Calculated properties

the reaction cyclo[CH(SiI)CHCHCHCH]* → (Cp)* + SiI* on Mo/Si-terminated tetragonal MoSi2(110) by rev-vdW-DF2 (remark: the saddle has no imaginary mode on a rigid slab; the barrier may be too low, as DFT didn't follow the whole path; a much lower path may exist) → length of the breaking Si-C bond in the transition state 2.81 Å, Bader charge on the adsorbate in the transition state (net) -0.55 e, zero-point energy correction to the forward activation energy -0.01 eV